beta-Si₃N₄ (space group P6₃/m, No. 176), magnesium–vacancy defect pair (Mg_Si–V_N), charge +1, on the N site with 3 Si at 1.73 Å, atom: N with 2 Si at 1.65 to 1.66 Å and 1 Mg at 1.90 Å, 1.9 Å from the defect
functional: PBEsol ΔSCF on r2SCAN geometries
remark: such values missed their lab check
N 1s BE shift referenced to the same crystallographic site in the pristine host: -1.17 eV
N 1s core-level shift with respect to the site-averaged pristine bulk value: -1.07 eV

(0001) surface of ruthenium with every fcc hollow occupied by one hydrogen atom, N atom (in C6H18N3Sn; bonded to 2 C and Sn; one of 2 alike) of reacted Sn(NMe2)4 (split into C6H18N3Sn (on Ru) and C2H7N (with H from the slab, with no bond to the surface)), coverage 0.99 per nm²
functional: r2SCAN ΔSCF on r2SCAN+rVV10 geometries
remark: not checked against measurements; other products may be lower; a charge-transfer final state, so the main line may lie higher
N 1s core-electron binding energy shift (ΔCEBE) relative to N attached to 2 C and one Sn in gaseous TDMASn, corrected by adding the work function of the surface without adsorbates: -1.02 eV
final-state (screening) part of the N 1s shift (relative to N bonded to 2 C and Sn in gaseous Sn(NMe2)4, after adding the adsorbate-free surface's work function): -1.66 eV

amorphous Al2O3 with 7.2 OH per nm², N atom (bonded to 2 C and Mo, and to Al of the surface) of intact adsorbed Mo(NMe2)4, coverage 0.90 per nm²
functional: PBEsol ΔSCF on r2SCAN+rVV10 geometries
remark: not checked against measurements; one small patch, and a learned potential made the glass; the surface is metastable, as it has a lower form; at best metastable, as a reacted form is lower
core-level N 1s binding-energy shift (relative to N bonded to 2 C and Mo in gaseous Mo(NMe2)4): 0.54 eV

hydroxylated (1̄11) face of monoclinic-phase HfO₂ bearing 2.3 terminal and 2.3 bridging OH groups per square nanometer, N atom (bonded to 2 C and Zr; accepting an H bond from O; one of 2 alike) of intact adsorbed ZrCp(NMe2)3, coverage 0.76 per nm²
functional: r2SCAN ΔSCF on r2SCAN+rVV10 geometries
remark: not checked against measurements
N 1s BE shift vs. N bonded to 2 C and Zr in ZrCp(NMe2)3(g): 0.24 eV
initial-state part of the N 1s shift (relative to N bonded to 2 C and Zr in gaseous ZrCp(NMe2)3): 1.23 eV
final-state (screening) part of the N 1s shift (relative to N bonded to 2 C and Zr in gaseous ZrCp(NMe2)3): -0.99 eV

low-cristobalite SiO₂ (101) facet terminated by single silanols at 4.9/nm², N atom (in C5H15N2Si; bonded to 2 C and Si) of the adsorbed product of the step O-H* + SiMe2(NMe2)2 → O-SiMe(NMe2)2* + CH4, coverage 0.61 per nm²
functional: PBEsol ΔSCF on r2SCAN+rVV10 geometries
remark: not checked against measurements; the product may have lower forms
N 1s binding energy shift relative to N bonded to 2 C and one Si in gas-phase SiMe2(NMe2)2: 0.30 eV

Ga1 N1, vacancy–hydrogen defect pair (V_Ga–Hᵢ), charge -2, atom: N with 3 Ga at 1.86 Å, 2.1 Å from the defect
functional: r2SCAN ΔSCF
remark: such values missed their lab check
N 1s BE shift vs. pristine crystal: -2.09 eV
initial-state N 1s binding-energy shift with respect to the pristine crystal: -2.12 eV
core-hole screening component of the nitrogen 1s XPS chemical shift vs. the defect-free crystal: 0.03 eV

N2 O1 Si2 (space group Cmc2₁, No. 36), bismuth on the silicon site, charge +1, atom: N with 2 Si at 1.73 Å and 1 Bi at 2.03 Å, 2.0 Å from the defect
functional: r2SCAN ΔSCF
remark: such values missed their lab check
N 1s BE shift vs. pristine crystal: 0.84 eV
initial-state N 1s binding-energy shift with respect to the pristine crystal: 1.62 eV
core-hole screening component of the nitrogen 1s XPS chemical shift vs. the defect-free crystal: -0.78 eV

amorphous InGaZnO₄ bearing 6.9 OH groups per square nanometer, N atom (in C2H7InNO; bonded to 2 C and In, and to Ga of the surface) of the adsorbed product of the step O-In(NMe2)2* + H2O → O-In(NMe2)(OH)* + HNMe2 (earlier: In(NMe2)3 monomer binds at O-H and loses NMe2 as HNMe2), coverage 0.86 per nm²
functional: PBEsol ΔSCF on r2SCAN+rVV10 geometries
remark: not checked against measurements; one small patch, and a learned potential made the glass; the surface is metastable, as it has a lower form; the product may have lower forms
core-level N 1s binding-energy shift (relative to N bonded to 2 C and In in gaseous In(NMe2)3): 0.50 eV